At the r2SCAN level, HfB2O5 (P21/c) shows a modulus of rigidity of 147 GPa and a modulus of elasticity in tension of 367 GPa.

At the r2SCAN level, Ag16Cd7CrSi8O32 (C2) shows a modulus of rigidity of 14 GPa and a modulus of elasticity in tension of 39 GPa.